the relaxation of a second structure type (r2SCAN) run on RhPdAs in No. 129 finished: DFT bandgap difference (half-Heusler minus original structure) = 0.00 eV, relative change in volume on going to the half-Heusler phase = 3.1 %